{"compound": "SrSn2Br5Cl", "space_group": "Cm", "method": "r²SCAN", "average Sn-site bond length (7 nearest neighbors) [Å]": 3.120}